compound & case & theory & remark & core-electron binding energy shift ΔCEBE of O 1s from the O mean in the defect-free film [eV] \\
\hline
a-InGaZnO₄ model prepared by cooling at 270 K/ps & O atom (neighbours Ga at 1.96 Å (which has 5 O), Zn at 2.09 Å (6 O), In at 2.19 Å (6 O), In at 2.23 Å (6 O)), defect-free, melt-quenched sample 7 & r2SCAN ΔSCF & not checked against measurements; a learned potential made the glass & -0.46 \\